Calculated properties

| formula | space group | case | theory | remark | result |
|---|---|---|---|---|---|
| alpha-alumina | R-3c, No. 167 | defect pair of a Mg atom occupying an Al lattice site and an Y atom occupying an Al lattice site (Mg_{Al}–Y_{Al}), charge +2, spin 3/2, about C1 symmetry, nucleus: O with 2 Al at 1.91 to 1.92 Å, 1 Mg at 2.00 Å, 1 Y at 2.12 Å and 1 O at 2.18 Å, 2.62 Å from the atom with the most spin | DFT-HSE06 | - | isotropic ¹⁷O hyperfine coupling a -22.9 MHz; axial ¹⁷O hyperfine coupling b (A∥ = a + 2b) -16.1 MHz; quadrupole coupling eQVzz/h of ¹⁷O -4.67 MHz; field-gradient asymmetry η 0.78; net spin on the atom (in its Voronoi cell) 0.298 electrons; net s spin on the atom (in its PAW sphere) 0.010 electrons |
| monoclinic ZrO2 | P21/c | Ga on Zr's site next to Nb on Zr's site, charge -1, spin 1/2, about C1 symmetry, nucleus: O with 1 Nb at 1.99 Å, 1 Zr at 2.03 Å and 1 Ga at 2.09 Å, 1.99 Å from the atom with the most spin | r2SCAN on HSE06 geometries | in a test radical the isotropic part was over 25% off the all-electron value | isotropic ¹⁷O hyperfine coupling a 1.46 MHz; axial ¹⁷O hyperfine coupling b (A∥ = a + 2b) -2.47 MHz |
| monoclinic hafnium oxide | - | defect pair of a F atom occupying an O lattice site and a Si atom occupying a Hf lattice site (F_{O}–Si_{Hf}), charge 0, spin 1/2, on the O site with 3 Hf at a mean 2.08 Å, about C1 symmetry, nucleus: O with 3 Hf at 2.09 to 2.16 Å, 2.49 Å from the atom with the most spin | DFT-HSE06 | - | isotropic ¹⁷O hyperfine coupling a -32.5 MHz; axial ¹⁷O hyperfine coupling b (A∥ = a + 2b) -4.74 MHz; net spin on the atom (in its Voronoi cell) 0.044 electrons; net s spin on the atom (in its PAW sphere) 0.004 electrons; net p spin on the atom (in its PAW sphere) 0.021 electrons |
| ordered Hf0.5Zr0.5O2 | Pc, No. 7 | defect pair of a Sc atom occupying a Hf lattice site and an O vacancy (Sc_{Hf}–V_{O}), polar orthorhombic phase, Hf and Zr in alternate (001) planes, charge +2, spin 1/2, on the O site with 2 Hf and 1 Zr at a mean 2.11 Å, about C1 symmetry, nucleus: O with 1 Hf at 2.09 Å and 2 Zr at 2.10 to 2.16 Å, 2.6 Å from the atom with the most spin | DFT-HSE06 | - | isotropic ¹⁷O hyperfine coupling a -6.81 MHz; axial ¹⁷O hyperfine coupling b (A∥ = a + 2b) -6.18 MHz; quadrupole coupling eQVzz/h of ¹⁷O 1.06 MHz; field-gradient asymmetry η 0.67; net spin on the atom (in its Voronoi cell) 0.033 electrons; net s spin on the atom (in its PAW sphere) 0.001 electrons |
| beta-Ga2O3 | C2/m | Hg on Ga's site, charge 0, spin 1/2, on the Ga site with 6 O at a mean 2.00 Å, about C1 symmetry, nucleus: O with 3 Ga at 1.87 to 2.10 Å and 1 Hg at 2.23 Å, 2.23 Å from the atom with the most spin | DFT-HSE06 | - | isotropic ¹⁷O hyperfine coupling a -40.5 MHz; axial ¹⁷O hyperfine coupling b (A∥ = a + 2b) -24.4 MHz; quadrupole coupling eQVzz/h of ¹⁷O -2.44 MHz; field-gradient asymmetry η 0.69; net spin on the atom (in its Voronoi cell) 0.141 electrons; net s spin on the atom (in its PAW sphere) 0.006 electrons |